crystal; symmetry; functional; refractive index at long wavelengths; electronic permittivity; refractive index at 589 nm; birefringence at long wavelengths; birefringence at 589 nm; onset of direct absorption at 1 per μm [eV]
CsK2Sn2Br7; Imm2; r2SCAN+rVV10 shifted to the HSE06 gap; 2.05; 4.19; 2.31; 0.239; 0.609; 2.29